{"compound": "the gas-phase reaction PtBr → Pt + Br", "method": "CCSD(T)//PBE0-D3(BJ)", "remark": "not checked against measurements; spin-orbit coupling is treated only roughly; a ground state's spin is unsure; the program warned about an electronic state", "BDE at 298 K [kJ mol⁻¹]": 247.9}
{"compound": "3R-moly disulfide", "space_group": "R3m, #160", "system": "Ga replacing Mo", "method": "HSE06 hybrid DFT", "remark": "not checked against measurements", "max. stable charge state q [e]": 0.00}
{"compound": "monoclinic hafnium(IV) oxide", "space_group": "P21/c, #14", "system": "pair made of N replacing O and N replacing O, charge +1, spin 1/2, on the O site with 3 Hf at a mean 2.08 Å and the O site with 3 Hf at a mean 2.08 Å, about C1 symmetry, nucleus: Hf with 6 O at 2.05 to 2.25 Å and 1 N at 2.19 Å, 2.19 Å from the atom with the most spin", "method": "HSE06 hybrid DFT", "remark": "the isotropic part lacks core polarization", "hafnium-177 hyperfine interaction tensor eigenvalue closest to zero [MHz]": -9.05, "¹⁷⁷Hf HFC principal value A_ii (second largest in magnitude) [MHz]": -10.8, "hafnium-177 hyperfine interaction tensor eigenvalue farthest from zero [MHz]": -11.9}
{"compound": "amorphous In-Ga oxide (In:Ga = 3:1)", "system": "O atom (bonded to 4 In; 3.22 Å from the defect) at interstitial H (charge +1; as a hydroxyl; nearest metals In at 2.7 Å, In at 2.8 Å, In at 2.8 Å, Ga at 3.0 Å and In at 3.2 Å)", "method": "r2SCAN meta-GGA", "remark": "not checked against measurements; a learned potential made the glass; includes a lasting rearrangement of the glass; without the cell's charged background, about 0.2 eV higher per unit of positive charge; with the core hole its sign may differ", "O 1s BE shift (initial state only) vs. mean O BE of the defect-free film [eV]": -0.16, "change in the atom's initial-state O 1s binding energy on introducing the defect [eV]": 0.07}
{"compound": "step from cyclo[CCCCHCH(O)CH]* and O* (initial state) to cyclo[CCCCCH(O)CH]* and OH* (final state) on the Mo(110) facet", "method": "r2SCAN+rVV10//rev-vdW-DF2", "remark": "the same calculation in rev-vdW-DF2 missed its lab check", "ΔE‡ from the separately adsorbed reactants [eV]": 1.76}
{"compound": "elementary step CH2CHCHC* → CHCHCHC* + H* at the Al/Ir-terminated (110) surface of IrAl", "method": "rev-vdW-DF2", "remark": "not checked against measurements", "reaction energy with each species adsorbed separately [eV]": -0.02}
{"compound": "gaseous WClBr4", "system": "name: tetrabromochlorotungsten", "method": "ωB97X-D3(BJ)", "W partial atomic charge (Hirshfeld) [e]": 0.41, "Cl partial atomic charge (Hirshfeld) [e]": -0.02, "Hirshfeld q_min(Br) [e]": -0.14, "maximum Hirshfeld atomic charge q_max(Br) [e]": -0.06, "Hirshfeld spin density on W": 0.77, "Hirshfeld spin density on Cl": -0.01}
{"compound": "gas-phase reaction [GaH2Br]2 → 2 GaH2Br", "method": "r2SCAN-D4//PBE0-D3(BJ)", "remark": "not checked against measurements", "enthalpy of dissociation at 298 K [kJ mol⁻¹]": 105.1}
{"compound": "near-interface O vacancy in SiO2/4H-SiC(11-20)", "system": "4.0 Å into the amorphous SiO2 from interface 2, at a site bonded to 2 Si", "method": "HISS", "remark": "one site in one model; not converged with the cell's size; the same calculation in HSE06 missed its lab check", "ε(+2/0) − E_VBM, 4H-SiC [eV]": 1.09}
{"compound": "surface-bound AlF on the (211) facet of rhodium", "system": "1.07 nm² cell", "method": "rev-vdW-DF2", "remark": "not checked against measurements; the surface itself rearranges", "average E_ads at 16.9 adsorbates/nm², negative for exothermic adsorption [eV]": -3.30}
{"compound": "reaction IrO(EtCp)* → Ir(EtCp)* + O* on Ir(211)", "method": "harmonic transition-state theory on optB88-vdW//rev-vdW-DF2", "remark": "the same calculation in rev-vdW-DF2 missed its lab check on barriers", "log10 k_f(200 °C) in s⁻¹": 9.3, "log10 k_f(300 °C) in s⁻¹": 9.9, "log10 k_f(400 °C) in s⁻¹": 10.3, "log10 of the reverse rate coefficient in s⁻¹ per surface site at 300 °C, for unit coverages of the reacting species": 1.7}
{"compound": "hexagonal wurtzite ZnO(0001) surface hydroxylated with 5.6 bridge-bonded OH per nm²", "system": "reaction O-H* + GaMe3 → O-GaMe2* + CH4 (first ligand exchange), 1.08 nm² cell", "method": "rev-vdW-DF2//r2SCAN+rVV10", "remark": "not checked against measurements; the polar slab has an unscreened field", "reaction energy from separated reactants to separated products [eV]": -1.87, "ΔE_rxn from the separated reactants to the adsorbed products, prior to desorption [eV]": -1.92, "desorption energy E_des (gaseous product) [eV]": 0.05}
{"compound": "clean TiN (100) facet", "system": "reaction RuCp2 → C10H9Ru* + H* (by C-H scission, on the surface's metal atoms; RuCp2 = bis(cyclopentadienyl)ruthenium) at a full inhibitor layer of bis(dimethylamino)dimethylsilane (bound by SiMe2(NMe2)2 → SiC4H12N* + C2H6N*; 1.1 per nm²), 1.78 nm² cell", "method": "r2SCAN+rVV10", "partial charge of the reacting Ti atom at the transition state from Bader analysis [e]": 1.83, "partial charge of the reacting C atom at the transition state from Bader analysis [e]": -0.29, "partial charge of the reacting H atom at the transition state from Bader analysis [e]": -0.21}
{"compound": "(Y, Nb) co-doped monoclinic HfO2 (P21/c) with 6.25% Y and 6.25% Nb on the cation sites", "system": "stress-free, one quasi-random Hf28Y2Nb2O64 cell", "method": "r2SCAN+rVV10", "effective CN of O": 3.4, "mean bond length at O sites [Å]": 2.126}
{"compound": "wz-GaN with a cation-site B concentration of 8.33%", "system": "(0001) film at -2% biaxial strain, one quasi-random Ga44B4N48 cell, lowest unconstrained path found for polarization reversal in 48 formula units", "method": "HSE06 on r2SCAN+rVV10 geometries", "calculated bandgap (at the transition state) [eV]": 3.28}
{"compound": "non-crystalline In-Zn oxide of metal composition In:Zn = 1:5", "system": "O atom (bonded to 1 In and 2 Zn; 3.12 Å from the defect) at interstitial H (charge +1; as a hydroxyl; nearest metals Zn at 2.5 Å, Zn at 2.5 Å, Zn at 2.5 Å, Zn at 2.6 Å and Zn at 2.7 Å)", "method": "HSE06 on r2SCAN geometries", "remark": "such values missed their lab check; a learned potential made the glass", "oxygen-17 quadrupolar coupling C_Q [MHz]": 5.30}